Calculated properties

crystal	symmetry	method	result
Sb11S18	P1	r2SCAN+rVV10	Sb 5s orbital occupancy per atom 1.8; occupied Sb 5s band centre relative to E_F -8.62 eV; Sb 5p orbital occupancy per atom 2.4; S 3p orbital occupancy per atom 4.6; occupied S 3p band centre relative to E_F -2.84 eV
Sr3Co2CmO8	Cm	r2SCAN+U	Co 3d orbital occupancy per atom 7.0; occupied Co 3d band centre relative to E_F -3.76 eV; Cm 6d electron count per atom (filled states) 1.2; band center ε_6d − E_F of occupied Cm states -2.88 eV; Cm 5f electron count per atom (filled states) 7.1; band center ε_5f − E_F of occupied Cm states -1.40 eV